Computed values

1. Cs2Co2PaO6 (P2_1/m, no. 11): HSE06 calculated minimum direct energy gap 2.89 eV, calculated band gap including spin-orbit coupling 2.38 eV